Calculated properties

## tetragonal Nb3W4Mo (P4/mmm)
DFT-r2SCAN results
lattice constant a: 3.207 Å
lattice constant c: 12.89 Å
density: 13.91 g/cm³
mean distance to the nearest neighbour: 2.771 Å

## Ba2TlSbO6 (Fm-3m), -4.5% biaxial strain in the (001) plane, other dimensions held
TASK results
calculated band gap: 1.55 eV

## tetragonal Co3Cu5 (P4/mmm)
MACE-MPA-0 (machine-learned potential) results
formation energy: 0.14 eV per atom

## monoclinic Zr2Ir2Cu (C2/c)
DFT-r2SCAN results
remark: doubtful
lattice constant a: 9.620 Å
lattice constant b: 5.355 Å
lattice constant c: 6.957 Å

## monoclinic Hf2ZrTiO8 (C2/m), +1.5% (001) biaxial strain, out-of-plane dimension fixed
DFT-PBEsol results
hole mass (harmonic mean over directions): 2.203 m_e
energy relative to the unstrained cell: 7.860 meV/atom
mean in-plane stress, positive in tension: 7.371 GPa

## monoclinic C6H4S4 (P21/c), pressurized to 6 GPa
rVV10 results
hole mass (harmonic mean over directions): 1.423 m_e

## rhombohedral Nb3Mo2Cu2 (R3m)
DFT-PBEsol results
volume: 15.6 Å³ per atom

## ilmenite-type ZnTiO3, -1% uniaxial deformation along [0001]
DD-RSH-CAM results
calculated smallest direct gap: 6.024 eV
lab value: unstrained ZnTiO3 (R-3): band gap = 3.06 eV

## tetragonal Y2CoIn8 (P4/mmm), in the unit cell of Sc2CoIn8
DFT-PBEsol results
bulk modulus: 93 GPa

## orthorhombic HfSeTe (I212121)
DFT-HSE06 results
volume: 38.3 Å³ per atom

## tetragonal UWN4 (P4/mmm), +1.5% (001) biaxial strain, out-of-plane dimension fixed
DFT-PBEsol results
remark: without LO-TO splitting
highest zone-center phonon: 706 cm⁻¹

## rhombohedral In5N2PAs2 (R3m)
DFT-PBEsol results
density of states within about 0.2 eV of the Fermi level: 0.086 states/eV per atom